Calculated properties

crystal & space group & case & method & result \\
\hline
C$_2$F$_6$Hg$_2$O$_6$S$_2$ & No. 2 & - & r2SCAN+D3(BJ) & calculated lowest direct bandgap 4.060 eV \\
CrTiH$_5$ & No. 71 & - & r2SCAN+rVV10 & DOS within ~0.2 eV of E$_F$ 0.236 states/eV per atom; largest single-site spin moment (m$_{max}$) 2.615 μ_B \\
Ag$_3$In & No. 139 & +0.8% uniaxial strain along [001] & DFT (r2SCAN) & DOS within ~0.2 eV of E$_F$ 0.284 states/eV per atom; Fermi velocity averaged over the Fermi surface 13.12 10⁵ m/s; ΔE vs. the undeformed cell 0.168 meV per atom; stress along the uniaxial loading direction (positive for tension) 0.229 GPa \\
Ti$_3$Ta$_3$C$_4$ & No. 156 & - & DFT (LDA) & DOS within ~0.2 eV of E$_F$ 0.644 states/eV per atom \\